HfRhZnAl (space group F-43m, No. 216) | r2SCAN meta-GGA | n(Hf 5d) per atom summed over filled states 3.4 | occupied Hf 5d band centre relative to E_F -2.59 eV | n(Rh 4d) per atom summed over filled states 8.4 | occupied Rh 4d band centre relative to E_F -2.88 eV | n(Zn 3d) per atom summed over filled states 9.9 | occupied Zn 3d band centre relative to E_F -7.84 eV
Rb3H2I3 (space group P-1, No. 2) | r2SCAN+rVV10 | n(Rb 4p) per atom summed over filled states 6.0 | occupied Rb 4p band centre relative to the VBM -10.00 eV | n(H 1s) per atom summed over filled states 1.0 | occupied H 1s band centre relative to the VBM -5.72 eV | n(I 5p) per atom summed over filled states 5.7 | occupied I 5p band centre relative to the VBM -0.74 eV
YScCu4 (space group F-43m, No. 216) | r2SCAN meta-GGA | n(Y 4d) per atom summed over filled states 2.5 | occupied Y 4d band centre relative to E_F -2.32 eV | n(Sc 3d) per atom summed over filled states 1.8 | occupied Sc 3d band centre relative to E_F -1.86 eV | n(Cu 3d) per atom summed over filled states 9.7 | occupied Cu 3d band centre relative to E_F -3.21 eV
CaBiO2(NO3) (space group Imm2, No. 44) | r2SCAN+rVV10 | n(Bi 6s) per atom summed over filled states 1.7 | occupied Bi 6s band centre relative to the VBM -7.84 eV | n(Bi 6p) per atom summed over filled states 1.4 | occupied Bi 6p band centre relative to the VBM -2.84 eV | n(N 2p) per atom summed over filled states 1.8 | occupied N 2p band centre relative to the VBM -8.47 eV
BaNi2Ir (space group R-3m) | r2SCAN meta-GGA | n(Ba 5p) per atom summed over filled states 6.0 | occupied Ba 5p band centre relative to E_F -13.59 eV | n(Ni 3d) per atom summed over filled states 8.8 | occupied Ni 3d band centre relative to E_F -1.96 eV | n(Ir 5d) per atom summed over filled states 8.2 | occupied Ir 5d band centre relative to E_F -2.87 eV
Y12Ni5Ga (space group Immm) | r2SCAN meta-GGA | n(Y 4d) per atom summed over filled states 2.1 | occupied Y 4d band centre relative to E_F -1.51 eV | n(Ni 3d) per atom summed over filled states 8.9 | occupied Ni 3d band centre relative to E_F -2.04 eV | n(Ga 4s) per atom summed over filled states 1.2 | occupied Ga 4s band centre relative to E_F -6.00 eV
BaAg2ZnF8 (space group P-1, No. 2) | r2SCAN meta-GGA | n(F 2p) per atom summed over filled states 5.7 | occupied F 2p band centre relative to the VBM -3.06 eV
RbSnO(AsO4) (space group Pna21, No. 33) | r2SCAN meta-GGA | n(Rb 4p) per atom summed over filled states 6.0 | occupied Rb 4p band centre relative to the VBM -8.41 eV | n(Sn 5s) per atom summed over filled states 0.7 | occupied Sn 5s band centre relative to the VBM -6.76 eV | n(Sn 5p) per atom summed over filled states 0.9 | occupied Sn 5p band centre relative to the VBM -4.09 eV